bimolecular gas-phase exchange RuF5 + SiH2Cl2 → RuClF4 + SiH2ClF by ωB97X-D3(BJ) => activation entropy at 298 K and 1 bar (from separated reactants, quartet path) -178.1 J/(mol K), zero-point contribution to the activation enthalpy (from separated reactants, quartet path) 4.8 kJ/mol
InCl$_2$ + CH$_3$Cl abstraction channel of the gas-phase InCl$_3$ + CH$_3$ reaction by ωB97X-D3(BJ) => activation entropy at 298 K and 1 bar relative to the separated reactants on the doublet surface -102.0 J/(mol K), ZPVE term in the enthalpy barrier for the doublet channel with respect to infinitely separated reactants 11.0 kJ mol⁻¹
gas-phase formation of AlF$_2$I and HF from AlF$_3$ and HI by protonolysis by ωB97X-D3(BJ) => entropy of activation at 298 K and 1 bar (singlet pathway, from separated reactants) -133.3 J/(mol K), ZPE correction to the singlet barrier height measured from the isolated reactants 0.3 kJ mol⁻¹
the gas-phase protolysis TaBr5 + HI → TaBr4I + HBr by ωB97X-D3(BJ) => entropy of activation at 298 K and 1 bar (singlet pathway, from separated reactants) -146.2 J/(mol K), ZPE correction to the singlet barrier height measured from the isolated reactants -3.5 kJ mol⁻¹
gas-phase formation of MoO(CH$_3$O)Cl$_3$ and HCl from MoOCl$_4$ and CH$_3$OH by protonolysis by ωB97X-D3(BJ) => entropy of activation at 298 K and 1 bar (singlet pathway, from separated reactants) -161.1 J/(mol K), ZPE correction to the singlet barrier height measured from the isolated reactants -8.2 kJ mol⁻¹
the gas-phase reaction RuO4 + Si(NH2)(OSiH3)3 → RuO3(NHSi(OSiH3)3)(OH), second reactant: a molecular model of an amino group on oxide; surface modeled: silicon oxynitride by ωB97X-D3(BJ) (remark: spin-contaminated) => entropy of activation at 298 K and 1 bar (singlet pathway, from separated reactants) -181.4 J/(mol K), ZPE correction to the singlet barrier height measured from the isolated reactants -8.3 kJ mol⁻¹
the gas-phase reaction HfCpCl3 + Si(NH2)4 → Hf(NHSi(NH2)3)Cl3 + CpH, second reactant: a molecular model of an amino group; surface modeled: silicon nitride by ωB97X-D3(BJ) (remark: another of the model's groups binds in the highest saddle, which may lie too low) => entropy of activation at 298 K and 1 bar (singlet pathway, from separated reactants) -199.8 J/(mol K), ZPE correction to the singlet barrier height measured from the isolated reactants -8.1 kJ mol⁻¹
gas-phase reaction HCl + cyclo[OSiH2OSiH2OSiH2OSiH2] → HOSiH2OSiH2OSiH2OSiH2Cl, second reactant: a molecular model of a siloxane ring of four Si; surface modeled: silica by ωB97X-D3(BJ) => entropy of activation at 298 K and 1 bar (singlet pathway, from separated reactants) -146.6 J/(mol K), ZPE correction to the singlet barrier height measured from the isolated reactants 8.9 kJ mol⁻¹
gas-phase oxidative addition Pt(CH3)2(cod) + HCl → PtH(CH3)2(cod)Cl, cod: 1,5-cyclooctadiene by ωB97X-D3(BJ) => entropy of activation at 298 K and 1 bar (singlet pathway, from separated reactants) -133.1 J/(mol K), ZPE correction to the singlet barrier height measured from the isolated reactants 1.2 kJ mol⁻¹
the gas-phase oxidative addition Rh(hfac)(CO)2 + H2 → RhH2(hfac)(CO)2, hfac: hexafluoroacetylacetonate by ωB97X-D3(BJ) => entropy of activation at 298 K and 1 bar (singlet pathway, from separated reactants) -105.2 J/(mol K), ZPE correction to the singlet barrier height measured from the isolated reactants 9.9 kJ mol⁻¹
SiHCl$_3$ + SiH$_4$ → SiH$_3$SiCl$_3$ + H$_2$ (silylation, gas phase) by ωB97X-D3(BJ) => entropy of activation at 298 K and 1 bar (singlet pathway, from separated reactants) -138.7 J/(mol K), ZPE correction to the singlet barrier height measured from the isolated reactants 1.5 kJ mol⁻¹
SnCl$_2$ + Si$_2$H$_6$ → Sn(SiH$_3$)Cl + SiH$_3$Cl (silylation, gas phase) by ωB97X-D3(BJ) => entropy of activation at 298 K and 1 bar (singlet pathway, from separated reactants) -166.3 J/(mol K), ZPE correction to the singlet barrier height measured from the isolated reactants 6.9 kJ mol⁻¹
formation of CrO(CH$_3$O)(OH)Cl$_2$ from CrO$_2$Cl$_2$ and CH$_3$OH via gas-phase addition by ωB97X-D3(BJ) => entropy of activation at 298 K and 1 bar (singlet pathway, from separated reactants) -166.9 J/(mol K), ZPE correction to the singlet barrier height measured from the isolated reactants -5.7 kJ mol⁻¹
gas-phase reaction Ru(tmm)(CO)2 + C6H5OH → RuH(OC6H5)(tmm)(CO)2, second reactant: a molecular model of a phenolic hydroxyl; surface modeled: an oxidised carbon mask, or a resist; tmm: trimethylenemethane by ωB97X-D3(BJ) => ΔS‡(298 K, 1 bar) from separated reactants on the triplet surface -154.4 J/(mol K), zero-point correction to the triplet barrier height measured from the separated reactants -23.3 kJ mol⁻¹
GaF$_3$ + SiH$_4$ → Ga(SiH$_3$)F$_2$ + HF (silylation, gas phase) by ωB97X-D3(BJ) => entropy of activation at 298 K and 1 bar (singlet pathway, from separated reactants) -122.7 J/(mol K), ZPE correction to the singlet barrier height measured from the isolated reactants -2.6 kJ mol⁻¹
vapor-phase ligand metathesis of Ni(CH$_2$CHCH$_2$)$_2$ with SiH$_2$Cl$_2$ giving Ni(CH$_2$CHCH$_2$)Cl and SiH$_2$ClCH$_2$CHCH$_2$ by ωB97X-D3(BJ) => entropy of activation at 298 K and 1 bar (singlet pathway, from separated reactants) -180.1 J/(mol K), ZPE correction to the singlet barrier height measured from the isolated reactants 8.5 kJ mol⁻¹